{"compound": "CoSbTe", "space_group": "Pmn21", "method": "r2SCAN", "K_0 [GPa]": 100}
{"compound": "P₂O₂Te", "space_group": "Pna2₁", "method": "r2SCAN+rVV10", "cell volume per atom [Å^3/atom]": 20.3}